{"formula": "OH-terminated amorphous Al₂O₃ (7.2 OH nm⁻²)", "case": "C atom (in a molecule with no bond to the surface; bonded to 2 H, C and Ru; one of 2 alike) of intact adsorbed tricarbonyl(2,3-dimethylbutadiene)ruthenium, θ = 0.90 nm⁻²", "xc": "r2SCAN ΔSCF on r2SCAN+rVV10 geometries", "remark": "its lab check passed, but had no case like this; one small patch, and a learned potential made the glass; the surface is metastable, as it has a lower form", "binding energy Eb of the carbon 1s level with respect to the vacuum level of the surface without adsorbates (calibrated to one measured line) [eV]": 289.36}
{"formula": "initially bare hexagonal La₂O₃(0001) after adsorption of 0.8 HCl per nm²", "case": "reaction HCl(g) → HCl(surface, split or whole), cell area 1.20 nm²", "xc": "rev-vdW-DF2//r2SCAN+rVV10", "remark": "not checked against measurements", "average ΔE of reaction over the coverage range from zero to the present coverage [eV]": -1.71}
{"formula": "w-AlN", "case": "substitutional B impurity at the Al site paired with a substitutional Li impurity at the Al site, charge 0, spin 1, about C1 symmetry, nucleus: Al with 4 N at 1.87 to 1.96 Å, 1.96 Å from the atom with the most spin", "xc": "DD-PBE0 on HSE06 geometries", "remark": "the isotropic part lacks core polarization", "isotropic component of the aluminum-27 hyperfine interaction [MHz]": -12.4, "axial part b of the aluminum-27 hyperfine interaction (A∥ = A_iso + 2b) [MHz]": 0.42}
{"formula": "P42/nmc tetragonal ZrO₂, Ga on 6.25% of cation sites, compensating O vacancies on 1.56% of O sites", "case": "lattice-matched to the polar phase's (001) plane under -3% biaxial strain, own minimum-energy orientation, cation disorder from a single Zr₃₀Ga₂O₆₃ SQS", "xc": "HSE06 on r2SCAN+rVV10 geometries", "remark": "the same calculation in r2SCAN+rVV10 missed its lab check", "energy above the polar Pca2_1 film [meV per formula unit]": -36.4}
{"formula": "hydroxylated w-ZnO(0001) with 5.6 bridging OH nm⁻²", "case": "reaction O-H* + SiCl4 → O-SiCl3* + HCl (first ligand exchange), simulation cell of area 1.08 nm²", "xc": "r2SCAN+rVV10", "remark": "not checked against measurements; other bonds change too; the polar slab has an unscreened field", "overall reaction energy ΔE (isolated reactants → isolated products) [eV]": -1.11}
{"formula": "Ru(0001), with a quarter layer of O in hcp hollows (2×2)", "case": "surface Ru atom (bonded to O and 9 Ru, and to O of the adsorbate; 1.1 Å below the adsorbate-free surface's top heavy atom) beside the adsorbed product of the step MeOH → OMe* + H* (MeOH dissociates at a bond to H), coverage 0.99 per nm²", "xc": "PBEsol ΔSCF on r2SCAN+rVV10 geometries", "remark": "the product may have lower forms", "EB(Ru 3d5/2) (EF = 0, calibrated to one experimental line) [eV]": 280.25, "Ru 3d5/2 core-level shift with respect to the substrate line [eV]": 0.26}
{"formula": "α-cristobalite SiO₂(101) with 2.4 –OSiMe3 and 2.4 OH per square nanometre", "case": "reaction O-H* + AlMe3 → O-AlMe2* + CH4 (first ligand exchange), simulation cell of area 1.63 nm²", "xc": "transition-state theory on HSE06-D3(BJ)//r2SCAN+rVV10", "remark": "r2SCAN+rVV10 missed its lab check on barriers", "log10 reaction rate (s⁻¹ per free site, from the gas, 1 Torr, 100 °C)": 4.4, "log10 reaction rate (s⁻¹ per free site, from the gas, 1 Torr, 200 °C)": 3.1, "log10 reaction rate (s⁻¹ per free site, from the gas, 1 Torr, 300 °C)": 2.4, "log10 reaction rate (s⁻¹ per free site, from the gas, 1 Torr, 400 °C)": 1.8, "log10 surface reaction rate constant (s⁻¹, from the adsorbed state, 100 °C)": 5.6, "log10 surface reaction rate constant (s⁻¹, from the adsorbed state, 200 °C)": 6.9}
{"formula": "rutile GeO₂", "case": "substitutional Cd impurity at the Ge site, charge -2, atom: O with 2 Ge at 1.79 to 1.80 Å and 1 Cd at 2.14 Å, 2.1 Å from the defect", "xc": "r2SCAN", "net Bader charge on O in the ground state [e]": -1.31, "Bader charge difference Δq of O (defective minus pristine crystal) [e]": -0.02}
{"formula": "ordered Mg₀.₂₅Zn₀.₇₅Se", "sg": "P4̄3m, cubic", "case": "substitutional Gd impurity at the Zn site, ordered alloy, chemical potentials referenced to the elemental phases", "xc": "rev-vdW-DF2 with HSE06 band edges", "remark": "the guest's 4f shell is frozen; not checked against measurements", "formation energy with the Fermi level at midgap [eV]": -1.61, "defect charge state q (EF at midgap) [e]": 1}
{"formula": "amorphous SiBCN (hydrogen content 8 at.%, cell composition Si₂₈B₂₄N₅₄C₈H₁₀)", "case": "one Xe atom, at one cell's bottleneck, in a ring of 8 Si, 3 B and 11 N atoms, centred 1.71 Å from the nearest atom of the undisturbed glass, closest contact Xe to H 2.51 Å, at the transition state", "xc": "r2SCAN+rVV10", "remark": "the glass is a bond-switching model", "highest harmonic normal-mode frequency of the gas species with the glass network fixed [cm-1]": 180, "2nd highest guest harmonic frequency in the frozen-host approximation [cm-1]": 90}
{"formula": "zincblende Si₀.₅Ge₀.₅", "case": "substitutional vanadium impurity at the Si site, an ordered alloy, charge -1, spin 1, about Td symmetry, nucleus: Si with 4 Ge at 2.39 to 2.40 Å, 7.87 Å from the atom with the most spin, mean of 12 alike", "xc": "PBEsol on HSE06 geometries", "remark": "the isotropic part lacks core polarization", "isotropic hyperfine interaction with the ²⁹Si nucleus [MHz]": 0.09, "anisotropic part b of the silicon-29 hyperfine interaction (where A∥ = a + 2b) [MHz]": 0.19}
{"formula": "Cu(CH3CH(CH2)CH3) adsorbed on Al/Cu-terminated η2-CuAl(001) (axes b < c < a)", "xc": "rev-vdW-DF2", "remark": "this method missed its lab check", "formation energy referenced to solid Cu and gas-phase CH₄ and H₂ [eV]": 2.22}
{"formula": "reaction Rh(hfac)(CO)2* + O* → Rh(CF3C(O)CC(CF3)O)(CO)2* + OH* on Rh(100)", "case": "hfac: hexafluoroacetylacetonate", "xc": "optB88-vdW//rev-vdW-DF2", "remark": "the same calculation in rev-vdW-DF2 missed its lab check; the barrier may be too low, as DFT didn't follow the whole path", "activation energy relative to the separately adsorbed reactants [eV]": 1.23}
{"formula": "Ga1 In1 O4 Zn1", "sg": "P2/m, monoclinic", "case": "substitutional Li impurity at the Zn site paired with a Zn antisite on the Ga site, Ga and Zn ordered in rows, charge -1, spin 1/2, about C1 symmetry, nucleus: Zn with 5 O at 1.98 to 2.24 Å, part of the defect, 2.01 Å from the atom with the most spin", "xc": "HSE06", "remark": "the isotropic part lacks core polarization", "isotropic part of the zinc-67 hyperfine coupling [MHz]": -15.2, "⁶⁷Zn dipolar hyperfine coupling T (A∥ = a_iso + 2T) [MHz]": -0.62}
{"formula": "Hf1 O2", "sg": "Pca2₁, orthorhombic", "case": "substitutional W impurity at the Hf site, spin-polarized, total moment 2 μB at charge state 0 and 3 μB at charge state -1", "xc": "DD-r2SCAN", "remark": "such values missed their lab check", "energy released on relaxing charge state 0 from the equilibrium geometry of charge state -1 to its own [eV]": 1.47, "Huang-Rhys parameter for charge state 0, from the relaxed geometry of charge state -1": 46, "effective mode energy in charge state 0, one-dimensional 0/-1 configuration coordinate [meV]": 28, "energy released on relaxing charge state -1 from the equilibrium geometry of charge state 0 to its own [eV]": 1.43, "Huang-Rhys parameter for charge state -1, from the relaxed geometry of charge state 0": 54, "effective mode energy in charge state -1, one-dimensional 0/-1 configuration coordinate [meV]": 23}
{"formula": "amorphous multicomponent oxide with In, Ga and Zn cations in a mole ratio of 1:3:2", "case": "In atom (bonded to 4 O and 1 H; to 5 O without the defect; 2.00 Å from the defect) at an O vacancy holding one H (charge -1; as H on metal; the missing O was bonded to 2 In, 1 Ga and 1 Zn; nearest metals Ga at 2.1 Å, In at 2.2 Å, Zn at 2.2 Å, In at 2.4 Å and Zn at 3.2 Å)", "xc": "r2SCAN", "remark": "such values missed their lab check, which had only other elements; a learned potential made the glass; it may ionize in a larger cell; metals trap two of the electrons, and in HSE06 such forms are almost never as stable as charge +1", "¹¹⁵In quadrupole coupling C_Q (eQV_zz/h) [MHz]": 254, "quadrupolar asymmetry": 0.62}
{"formula": "rutile SnO₂", "case": "substitutional Ga impurity at the Sn site paired with a substitutional Sb impurity at the Sn site, lowest-energy structure taken separately for each charge", "xc": "DD-r2SCAN", "remark": "the pair may not be bound; the supercell may bias an open shell's anisotropy; not checked against measurements", "minimum principal component of the elastic dipole tensor, charge state +2, Fermi level at the valence band maximum (positive for expansion) [eV]": -14.0, "middle of the three eigenvalues of the elastic dipole P, charge state q = +2, Fermi level pinned at the VBM, P > 0 for expansion [eV]": -7.9, "largest eigenvalue of the defect force-dipole tensor at charge +2, with the Fermi level at the valence band edge (positive when the defect expands the lattice) [eV]": 2.6}
{"formula": "zincblende GaAs", "case": "substitutional Be impurity at the Ga site paired with a substitutional O impurity at the As site, charge -1, spin 1/2, about Cs symmetry, nucleus: Ga with 4 As at 2.44 to 2.46 Å, 4.06 Å from the atom with the most spin", "xc": "r2SCAN on HSE06 geometries", "remark": "this charge is never the stable one", "atomic spin population (Voronoi partitioning) [electrons]": 0.027}
{"formula": "the gas-phase dissociative electron attachment e⁻ + LaCl2(NEtMe) → LaCl2⁻ + NEtMe", "xc": "CCSD(T)//ωB97X-D3(BJ)", "remark": "not checked against measurements", "thermochemical threshold at 0 K [eV]": 2.43}
{"formula": "Ge", "sg": "Fd3̄m, cubic", "case": "ordered substitutional alloy with Al occupying 1/16 of the Ge sites, neutral Ge₁₅Al supercell, space group F4̄3m, (111)[112̄] shear, all other stress components relaxed", "xc": "PBEsol", "τ_true(γ = 1.4%) [GPa]": 0.41, "τ_true(γ = 3.5%) [GPa]": 1.04, "τ_true(γ = 7%) [GPa]": 2.00, "τ_true(γ = 10.5%) [GPa]": 2.91, "τ_true(γ = 14%) [GPa]": 3.67, "τ_true(γ = 17.5%) [GPa]": 4.22}
{"formula": "vitreous Zn₂SiO₄", "case": "reaction Si-O + H2 → Si-H + H-O of one molecule with one Si-O bond, avg. over 3 typical bond sites", "xc": "PBE0-D3(BJ) on r2SCAN+rVV10 geometries", "remark": "the same calculation in r2SCAN+rVV10 missed its lab check on reaction energies; a learned potential made the glass; the search is unsure in glasses with a metal; reducing the cations instead may be far more favourable; many such bonds gave no path; at some sites the attacked bond doesn't fully break", "reaction energy ΔE referenced to the isolated molecule and the bare glass, negative if favorable [eV]": 1.08}
{"formula": "beta-Si3N4", "sg": "P63/m", "case": "C on Si's site next to Hf on Si's site, charge -1, spin 1/2, about Cs symmetry, nucleus: Hf with 5 N at 2.01 to 2.30 Å, part of the defect, 2.97 Å from the atom with the most spin", "xc": "r2SCAN on HSE06 geometries", "atomic spin population (Voronoi partitioning) [electrons]": 0.035}
{"formula": "W at the Σ27 (115)[11̄0] symmetric tilt grain boundary of fcc Cu", "case": "replacing Cu, 3.01 solute atoms per nm²", "xc": "LAK + Landauer transport", "remark": "the same calculation in r2SCAN missed its lab check on pure metals' clean boundaries; may depend on the cell's size; may not be converged", "ΔRA relative to the clean boundary [fΩ m²]": 0.408, "specific resistance [fΩ m²]": 0.532, "mean reflection coefficient for electrons [%]": 37.5, "Landauer–Büttiker conductance per unit area [×10¹⁵ S/m²]": 0.7045}
{"formula": "gaseous BMe3(thf)", "case": "name: trimethyl(tetrahydrofuran)boron", "xc": "G0W0@ωB97X-D3(BJ)//ωB97X-D3(BJ)", "negative of the energy of occupied level 1 relative to vacuum, counted from the highest, degenerate levels grouped [eV]": 9.8, "negative of the energy of occupied level 2 relative to vacuum, counted from the highest, degenerate levels grouped [eV]": 10.0, "negative of the energy of occupied level 3 relative to vacuum, counted from the highest, degenerate levels grouped [eV]": 11.1, "negative of the energy of occupied level 4 relative to vacuum, counted from the highest, degenerate levels grouped [eV]": 12.1, "negative of the energy of occupied level 5 relative to vacuum, counted from the highest, degenerate levels grouped [eV]": 12.4, "negative of the energy of occupied level 6 relative to vacuum, counted from the highest, degenerate levels grouped [eV]": 12.7}
{"formula": "amorphous In-Zn-O with In:Zn = 1:5", "case": "O atom (bonded to 4 Zn; 3.61 Å from the defect) at an O vacancy holding one H (charge -1; as H on metal; the missing O was bonded to 4 Zn; nearest metals Zn at 1.7 Å, Zn at 1.8 Å, Zn at 1.9 Å, Zn at 2.1 Å and Zn at 3.2 Å)", "xc": "r2SCAN", "remark": "not checked against measurements; a learned potential made the glass; it may ionize in a larger cell; metals trap two of the electrons, and in HSE06 such forms are almost never as stable as charge +1; without the cell's charged background, about 0.2 eV higher per unit of positive charge; with the core hole its sign may differ", "O 1s binding energy shift without final-state effects, relative to the O average in the defect-free film [eV]": -0.03, "O 1s binding energy shift without final-state effects, relative to the same atom in the absence of the defect [eV]": -0.14}
{"formula": "hydroxylated anatase TiO₂(001) at a terminal OH coverage of 4.7 nm⁻²", "case": "C atom (in C2H3O2; bonded to 2 O and C) of the adsorbed product of the step OH* + AcOH → OAc* + H2O, θ = 0.78 nm⁻²", "xc": "PBEsol ΔSCF on r2SCAN+rVV10 geometries", "remark": "the real surface's full reconstruction is left out; the product may have lower forms; less sure, as electrons probably drifted into a level that the hole pulls down", "binding energy Eb of the carbon 1s level with respect to the vacuum level of the surface without adsorbates (calibrated to one measured line) [eV]": 294.15}
{"formula": "Ni substituting for Ir at the Σ3 (112)[1-10] symmetric tilt grain boundary in CsCl-type IrAl", "case": "substituting for Ir 1.4 Å from the boundary plane, one solute atom per 0.88 nm²", "xc": "r2SCAN", "remark": "not checked against measurements", "impurity segregation energy with respect to a substitutional lattice site in bulk IrAl (negative if bound) [eV]": -0.32}
{"formula": "amorphous In-Ga-O with In:Ga = 2:1", "case": "O atom (bonded to 2 In and 1 Ga at 1.84 to 2.11 Å), melt-quench model no. 8, without defects", "xc": "r2SCAN", "remark": "such values missed their lab check; a learned potential made the glass", "oxygen-17 quadrupolar coupling C_Q [MHz]": 4.69, "quadrupolar asymmetry": 0.64}
{"formula": "Ag", "sg": "Fm-3m", "case": "N migration by the interstitial mechanism", "xc": "r2SCAN+rVV10 + harmonic transition-state theory on rescaled r2SCAN geometries and vibrations", "remark": "the same calculation in r2SCAN missed its lab check on diffusivities", "log₁₀[D(100 °C)/(m² s⁻¹)]": -15.3, "log₁₀[D(400 °C)/(m² s⁻¹)]": -11.3, "log₁₀[D(800 °C)/(m² s⁻¹)]": -9.4, "effective activation energy of diffusivity, −kB d(ln D)/d(1/T), at 400 °C [eV]": 0.67, "log10 of the diffusion pre-exponential factor D0 (m²/s) at 400 °C": -6.3}
{"formula": "Ge dangling bond (backed by two Si and one Ge) with N in place of the Ge near the interface of SiO2 on relaxed Si0.5Ge0.5(001)", "case": "1.4 Å from interface 1 on the Si₀.₅Ge₀.₅ side", "xc": "HSE06", "remark": "one site in one model; shallow levels aren't counted", "charge state stable throughout the band gap of Si₀.₅Ge₀.₅ [e]": 0.00}
{"formula": "interstitial Cl near the interface of HfO2/SiO2 on Si(001) (model 2)", "case": "1.7 Å into the amorphous SiO2 from interface 4, the lower (001) face of Si against SiO2, bonded to 1 Si at charge +1, bonded to 1 Hf + 1 Si at charge -1, Fermi level at the VBM of Si, against Cl2 molecules", "xc": "r2SCAN", "remark": "one site in one model; its rebonding leaves an atom further out short of a bond; not checked against measurements", "defect formation energy in charge state 0 [eV]": -0.91}
{"formula": "O4 Si1 Zr1", "sg": "I4₁/amd, tetragonal", "case": "substitutional Ta impurity at the Si site", "xc": "G0W0 from r2SCAN + r2SCAN relaxation energies", "remark": "spin-orbit coupling matters here, and is left out; less sure for a partly filled d or f shell; the host's gap may be too narrow; not converged with the cell's size; not checked against measurements", "(+1/0) charge transition level above the VBM [eV]": 5.72}